Simulation summary

[DFT-PBEsol] β-Si3N4(0001) with 6.0 NH2/nm² and 6.0 NH/nm², band of the antisymmetric Si-N stretch of NH bonded to two Si (mixed with the rock of NH2 bonded to Si; one mode per cell) at the reacting site after the step N-H* + Hf(NEtMe)4 → N-Hf(NEtMe)3* + HNEtMe, A_cell = 1.5 nm² (remark: not checked against measurements; the product may have lower forms; rough, from few k-points): IR intensity per cell summed over both in-plane directions = 160 km/mol
[rev-vdW-DF2] 2×1-reconstructed (100) face of silicon with one hydrogen atom chemisorbed on every dimer atom, band of the bend of SiH bonded to three Si (8 modes per cell) at the reacting site before the step Si-H* + SiCl4 → Si-SiCl3* + HCl, A_cell = 1.2 nm² (remark: not checked against measurements): IR intensity per cell with the field normal to the surface = 0.9 km/mol
[rev-vdW-DF2] Q³ α-cristobalite SiO2(101) surface (4.9 SiOH nm⁻²), band of the O-H stretch of OH bonded to Si (3 modes per cell) at the reacting site before the step O-H* + SiPh(OMe)3 → O-SiPh(OMe)2* + MeOH, A_cell = 1.6 nm² (remark: not checked against measurements): IR intensity per cell with the field normal to the surface = 8.2 km/mol
[rev-vdW-DF2] hydroxylated m-HfO2(-111) with 2.3 terminal and 2.3 bridging OH groups per nm², band of the rock of CH3 bonded to Si (mixed with the bend of OH bonded to two Hf; antisymmetric Si-C stretch of CH3 bonded to Si; the 2nd highest in wavenumber of 3 such; 2 modes per cell) at the reacting site after the step O-H* + SiMe3Cl → O-SiMe3* + HCl, A_cell = 1.3 nm² (remark: not checked against measurements; the product may have lower forms): IR intensity per cell with the field normal to the surface = 3.1 km/mol